DFT results

Crystal, Symmetry, Theory, Result
La6GaSn2, P-62m, DFT-r2SCAN, compression modulus 45 GPa
SrPdAuGa2, I-4m2, DFT-r2SCAN, Im ε_inter at ħω = 3 eV 5.0; Im ε_inter at ħω = 5 eV 5.4
Tl4Ni7(PO4)6, Cm, DFT-HSE06, calculated energy band gap 4.2 eV
Ta2NbAl, P4/mmm, DFT-r2SCAN, DOS(E_F) (with SOC) 0.58 per eV per atom; E_coh (SOC) 6.43 eV/atom